Calculated properties

- Ga3InN3Sb (space group Cm, No. 8): OFR2 mean density of states in a window of roughly ±0.2 eV centred on E_F 0.482 states/eV per atom